At the optB88-vdW level, the Ti-Ag-Ga compound TiAgGa in P63/mmc, no. 194 (+1.5% isotropic strain within the (0001) plane) shows a theoretical E_g of 0.00 eV.